First-principles data

When an O atom (bonded to 2 Ga and 1 Zn; 3.43 Å from the defect) at an O vacancy with one H 2.4 Å away (charge -1; as H on metal; the missing O was bonded to 2 Ga and 1 Zn; the metals nearest to the vacant site are Ga at 1.5 Å, Zn at 1.7 Å, Ga at 2.1 Å, Ga at 2.6 Å and Ga at 2.9 Å) in a-Ga-Zn-O (cation ratio Ga:Zn = 5:1) is calculated with r2SCAN meta-GGA (remark: not checked against measurements; a learned potential made the glass; metals trap two of the electrons; without the cell's charged background, about 0.2 eV higher per unit of positive charge; with the core hole its sign may differ), the O 1s binding energy shift in the initial-state approximation, relative to the O mean in the pristine film is 0.03 eV and the initial-state contribution to the O 1s binding energy shift, referenced to the same atom with no defect present is 0.12 eV.

When an O atom (bonded to 1 Ga and 2 Zn; 2.65 Å from the defect) at an O vacancy holding one H (charge +1; as H on metal; the missing O was bonded to 1 Ga and 3 Zn; nearest metals Zn at 1.7 Å, Zn at 2.1 Å, Zn at 2.2 Å, Ga at 3.0 Å and Zn at 3.4 Å) in a-Ga-Zn-O (cation ratio Ga:Zn = 1:5) is calculated with r2SCAN meta-GGA (remark: not checked against measurements; a learned potential made the glass; without the cell's charged background, about 0.2 eV higher per unit of positive charge; with the core hole its sign may differ), the O 1s binding energy shift in the initial-state approximation, relative to the O mean in the pristine film is -0.09 eV and the initial-state contribution to the O 1s binding energy shift, referenced to the same atom with no defect present is 0.30 eV.

When an O atom (bonded to 4 In; 3.44 Å from the defect) at an O vacancy with one H 4.2 Å away (charge -1; as H on metal; the missing O was bonded to 1 In and 2 Ga; the metals nearest to the vacant site are Zn at 1.7 Å, In at 1.8 Å, In at 2.3 Å, In at 2.4 Å and Ga at 3.5 Å) in a-InGaZnO (In:Ga:Zn = 4:1:1) is calculated with r2SCAN meta-GGA (remark: not checked against measurements; a learned potential made the glass; metals trap two of the electrons, and in HSE06 such forms are almost never as stable as charge +1; without the cell's charged background, about 0.2 eV higher per unit of positive charge; with the core hole its sign may differ), the O 1s binding energy shift in the initial-state approximation, relative to the O mean in the pristine film is 0.04 eV and the initial-state contribution to the O 1s binding energy shift, referenced to the same atom with no defect present is -0.13 eV.

We ran r2SCAN meta-GGA on an O atom (bonded to 1 Ga and 2 Zn; 2.82 Å from the defect) at an O vacancy (charge +2; the missing O was bonded to 2 Ga and 1 Zn; nearest metals Ga at 1.8 Å, Zn at 2.3 Å, Ga at 2.4 Å, Ga at 3.1 Å and Ga at 3.1 Å) in a-Ga-Zn-O (cation ratio Ga:Zn = 2:1) (remark: not checked against measurements; a learned potential made the glass; without the cell's charged background, about 0.2 eV higher per unit of positive charge; with the core hole its sign may differ) and found that its O 1s binding energy shift in the initial-state approximation, relative to the O mean in the pristine film is -1.05 eV and its initial-state contribution to the O 1s binding energy shift, referenced to the same atom with no defect present is 0.32 eV.

When an O atom (bonded to 2 In and 1 Ga; 3.29 Å from the defect) at an O vacancy holding one H (charge -1; as H on metal; the missing O was bonded to 3 In; nearest metals In at 1.9 Å, In at 2.0 Å, In at 2.4 Å, In at 3.0 Å and Ga at 3.5 Å) in a-InGaZnO (In:Ga:Zn = 3:2:1) is calculated with r2SCAN meta-GGA (remark: not checked against measurements; a learned potential made the glass; metals trap two of the electrons, and in HSE06 such forms are almost never as stable as charge +1; without the cell's charged background, about 0.2 eV higher per unit of positive charge; with the core hole its sign may differ), the O 1s binding energy shift in the initial-state approximation, relative to the O mean in the pristine film is 0.22 eV and the initial-state contribution to the O 1s binding energy shift, referenced to the same atom with no defect present is 0.14 eV.

We ran r2SCAN meta-GGA on an O atom (bonded to 1 Ga and 2 Zn; 3.33 Å from the defect) at an O vacancy with one H 2.1 Å away (charge -1; as H on metal; the missing O was bonded to 1 In, 1 Ga and 1 Zn; the metals nearest to the vacant site are Zn at 1.5 Å, Ga at 1.6 Å, In at 2.4 Å, Ga at 3.1 Å and Zn at 3.3 Å) in a-InGaZnO (In:Ga:Zn = 1:3:2) (remark: not checked against measurements; a learned potential made the glass; the structure isn't a minimum in HSE06; metals trap two of the electrons, and in HSE06 such forms are almost never as stable as charge +1; without the cell's charged background, about 0.2 eV higher per unit of positive charge; with the core hole its sign may differ) and found that its O 1s binding energy shift in the initial-state approximation, relative to the O mean in the pristine film is -0.54 eV and its initial-state contribution to the O 1s binding energy shift, referenced to the same atom with no defect present is -0.27 eV.

When an O atom (bonded to 4 Zn; 3.72 Å from the defect) at an O vacancy holding two H (charge +2; as one H on metal and a hydroxyl; the missing O was bonded to 2 Ga and 1 Zn; nearest metals Ga at 1.8 Å, Ga at 1.9 Å, Zn at 2.6 Å, Zn at 3.2 Å and Ga at 3.4 Å) in a-InGaZnO (In:Ga:Zn = 1:3:6) is calculated with r2SCAN meta-GGA (remark: not checked against measurements; a learned potential made the glass; without the cell's charged background, about 0.2 eV higher per unit of positive charge; with the core hole its sign may differ), the O 1s binding energy shift in the initial-state approximation, relative to the O mean in the pristine film is 0.31 eV and the initial-state contribution to the O 1s binding energy shift, referenced to the same atom with no defect present is 0.14 eV.

We ran r2SCAN meta-GGA on an O atom (bonded to 2 In, 1 Ga and 1 Zn; 3.91 Å from the defect) at an O vacancy with one H 2.4 Å away (charge -1; as H on metal; the missing O was bonded to 1 In, 1 Ga and 2 Zn; the metals nearest to the vacant site are Zn at 1.5 Å, Zn at 1.6 Å, In at 2.0 Å, Ga at 3.0 Å and Ga at 3.6 Å) in a-InGaZnO (In:Ga:Zn = 1:1:2) (remark: not checked against measurements; a learned potential made the glass; it may ionize in a larger cell; metals trap two of the electrons, and in HSE06 such forms are almost never as stable as charge +1; includes a lasting rearrangement of the glass; without the cell's charged background, about 0.2 eV higher per unit of positive charge; with the core hole its sign may differ) and found that its O 1s binding energy shift in the initial-state approximation, relative to the O mean in the pristine film is 0.19 eV and its initial-state contribution to the O 1s binding energy shift, referenced to the same atom with no defect present is -0.01 eV.

When an O atom (bonded to 3 In and 1 Zn; 2.97 Å from the defect) at an O vacancy (charge 0; the missing O was bonded to 3 In and 1 Zn; nearest metals In at 2.0 Å, In at 2.1 Å, In at 2.5 Å, Zn at 2.8 Å and In at 3.0 Å) in amorphous In-Zn oxide (In:Zn = 2:1) is calculated with r2SCAN meta-GGA (remark: not checked against measurements; a learned potential made the glass; it may ionize in a larger cell; with the core hole its sign may differ), the O 1s binding energy shift in the initial-state approximation, relative to the O mean in the pristine film is 0.00 eV and the initial-state contribution to the O 1s binding energy shift, referenced to the same atom with no defect present is 0.24 eV.

When an O atom (bonded to 3 Ga; 2.81 Å from the defect) at an O vacancy (charge +2; the missing O was bonded to 2 Ga and 1 Zn; nearest metals Ga at 1.9 Å, Zn at 2.1 Å, Ga at 2.6 Å, Ga at 3.4 Å and Ga at 3.4 Å) in a-InGaZnO (In:Ga:Zn = 1:4:1) is calculated with r2SCAN meta-GGA (remark: not checked against measurements; a learned potential made the glass; includes a lasting rearrangement of the glass; without the cell's charged background, about 0.2 eV higher per unit of positive charge; with the core hole its sign may differ), the O 1s binding energy shift in the initial-state approximation, relative to the O mean in the pristine film is 0.46 eV and the initial-state contribution to the O 1s binding energy shift, referenced to the same atom with no defect present is 0.26 eV.

We ran r2SCAN meta-GGA on an O atom (bonded to 2 In and 2 Zn; 3.64 Å from the defect) at interstitial H (charge -1; as H on metal; nearest metals Zn at 1.6 Å, Zn at 1.7 Å, In at 2.8 Å, Zn at 2.8 Å and Zn at 3.3 Å) in amorphous In-Zn oxide (In:Zn = 1:2) (remark: not checked against measurements; a learned potential made the glass; usually not the lowest form at this charge; without the cell's charged background, about 0.2 eV higher per unit of positive charge; with the core hole its sign may differ) and found that its O 1s binding energy shift in the initial-state approximation, relative to the O mean in the pristine film is -0.14 eV and its initial-state contribution to the O 1s binding energy shift, referenced to the same atom with no defect present is -0.18 eV.

We ran r2SCAN meta-GGA on an O atom (bonded to 3 Ga; 3.87 Å from the defect) at interstitial H (charge +1; as a hydroxyl; nearest metals Ga at 2.3 Å, Ga at 2.4 Å, In at 2.8 Å, Ga at 3.0 Å and Ga at 3.0 Å) in a-In-Ga-O (cation ratio In:Ga = 1:2) (remark: not checked against measurements; a learned potential made the glass; without the cell's charged background, about 0.2 eV higher per unit of positive charge; with the core hole its sign may differ) and found that its O 1s binding energy shift in the initial-state approximation, relative to the O mean in the pristine film is 0.56 eV and its initial-state contribution to the O 1s binding energy shift, referenced to the same atom with no defect present is 0.34 eV.

We ran r2SCAN meta-GGA on an O atom (bonded to 2 Ga and 2 Zn; 2.99 Å from the defect) at interstitial H (charge +1; as a hydroxyl; nearest metals Zn at 2.2 Å, Zn at 2.5 Å, Ga at 2.7 Å, Zn at 2.7 Å and Ga at 2.8 Å) in a-Ga-Zn-O (cation ratio Ga:Zn = 1:1) (remark: not checked against measurements; a learned potential made the glass; includes a lasting rearrangement of the glass; without the cell's charged background, about 0.2 eV higher per unit of positive charge; with the core hole its sign may differ) and found that its O 1s binding energy shift in the initial-state approximation, relative to the O mean in the pristine film is 0.58 eV and its initial-state contribution to the O 1s binding energy shift, referenced to the same atom with no defect present is 0.15 eV.

When an O atom (bonded to 3 Ga; 3.19 Å from the defect) at an O vacancy holding one H (charge +1; as H on metal; the missing O was bonded to 1 In and 2 Ga; nearest metals Ga at 1.6 Å, In at 2.3 Å, Ga at 2.7 Å, Ga at 2.9 Å and Ga at 3.2 Å) in a-In-Ga-O (cation ratio In:Ga = 1:5) is calculated with r2SCAN meta-GGA (remark: not checked against measurements; a learned potential made the glass; includes a lasting rearrangement of the glass; without the cell's charged background, about 0.2 eV higher per unit of positive charge; with the core hole its sign may differ), the O 1s binding energy shift in the initial-state approximation, relative to the O mean in the pristine film is 0.57 eV and the initial-state contribution to the O 1s binding energy shift, referenced to the same atom with no defect present is 0.59 eV.

We ran r2SCAN meta-GGA on an O atom (bonded to 2 In and 1 Ga; 2.90 Å from the defect) at interstitial H (charge +1; as a hydroxyl; nearest metals In at 2.6 Å, In at 2.7 Å, Ga at 2.7 Å, In at 2.8 Å and In at 3.0 Å) in a-InGaZnO (In:Ga:Zn = 2:1:2) (remark: not checked against measurements; a learned potential made the glass; without the cell's charged background, about 0.2 eV higher per unit of positive charge; with the core hole its sign may differ) and found that its O 1s binding energy shift in the initial-state approximation, relative to the O mean in the pristine film is -0.02 eV and its initial-state contribution to the O 1s binding energy shift, referenced to the same atom with no defect present is 0.38 eV.

When an O atom (bonded to 2 In, 1 Ga and 1 Zn; 3.09 Å from the defect) at interstitial H (charge +1; as a hydroxyl; nearest metals Zn at 2.3 Å, Zn at 2.4 Å, Ga at 2.4 Å, Ga at 2.5 Å and In at 3.0 Å) in a-InGaZnO (In:Ga:Zn = 2:3:1) is calculated with r2SCAN meta-GGA (remark: not checked against measurements; a learned potential made the glass; without the cell's charged background, about 0.2 eV higher per unit of positive charge; with the core hole its sign may differ), the O 1s binding energy shift in the initial-state approximation, relative to the O mean in the pristine film is 0.42 eV and the initial-state contribution to the O 1s binding energy shift, referenced to the same atom with no defect present is 0.09 eV.